Calculated properties

rev-vdW-DF2 run on H4NI [P4/nmm] finished: cell volume per atom = 13.4 Å³ per atom
DFT-LDA run on lanthanum copper oxysulfide [P4/nmm, No. 129] finished: m_e* = 0.63 m₀
LAK run on Sb2Se3 [R-3m], at 2 GPa finished: calculated E_g = 0.00 eV; vs experiment: Sb2Se3 (Pnma) at ambient pressure: band gap = 1.2 eV (300 K)
HSE run on SnGeSe2 [Pmn21], +0.5% uniaxial strain along [100] finished: calculated lowest direct band-gap energy E_dir = 1.350 eV
PET-OMAD-S (machine-learned potential) run on ordered K0.5Na0.5AlGe [P4mm, No. 99], under an applied pressure of 8 GPa finished: cell volume per atom = 19.5 Å³ per atom
r2SCAN+rVV10 run on ordered PbSe0.5Te0.5 [Pmn2_1, No. 31] finished: cell volume per atom = 31.9 Å³ per atom
r²SCAN run on K4Na2SbBi [P-6m2, No. 187], under uniaxial strain of -1.2% in the [1-100] direction finished: energy difference ΔE with respect to the unstrained lattice = 0.545 meV per atom, σ (uniaxial, tension positive) = -0.365 GPa
r²SCAN run on LaAgIn5 [P4/mmm], -2.25% biaxial strain in the (001) plane, other dimensions held finished: average nearest-neighbor distance = 2.966 Å, minimum first-shell distance around Ag = 2.838 Å, largest Ag–ligand distance in the first coordination shell = 2.838 Å
HSEsol run on Rh7Ag [Fm-3m], +2.4% biaxial strain in the (001) plane finished: calculated E_g = 0.00 eV
BEEF-vdW run on PtNb [P2/m, No. 10] (remark: doubtful: it includes the strain energy of another functional's geometry) finished: enthalpy of formation = -0.61 eV atom⁻¹
r²SCAN run on PbSnSSe [Pmm2] (remark: doubtful) finished: harmonic mean of the directional hole effective masses = 0.202 m₀
GGA-PBEsol run on Al6CrTa [P4/mmm, No. 123] finished: average DOS within approximately ±0.2 eV of the Fermi level = 0.270 states/eV per atom, spin polarization near the Fermi level = 7.59 %, largest atomic spin magnetic moment = 1.470 μ_B, E_MCA (positive: easy axis, negative: easy plane) = -0.006 meV per atom, E_MCA/V (easy axis positive) = -0.064 MJ/m³, element-resolved orbital moment for the most magnetic element = 0.004 μ_B
MACE-MPA-0 (machine-learned potential) run on Al4Co3Pt [Im-3m, No. 229] finished: enthalpy of formation = -0.67 eV atom⁻¹
Stillinger-Weber (force field) run on ordered Hg0.4Cd0.6S0.8Te0.2 [R3m, No. 160], under biaxial strain of +2.25% in the (10-10) plane finished: cell volume per atom = 27.1 Å³ per atom
GGA-PBEsol run on chromium monophosphide [I4_1md, No. 109], at the lattice parameters of VP finished: average DOS within approximately ±0.2 eV of the Fermi level = 0.911 states/eV per atom, average Fermi velocity = 2.206 10⁵ m/s, largest atomic spin magnetic moment = 0.495 μ_B
HSE run on SnPbIn2Rb2 [P4mm, No. 99] finished: calculated E_g = 0.00 eV